We ran r²SCAN on Ge3As2O9 (P6_3/m) and found that its K_0 is 25 GPa.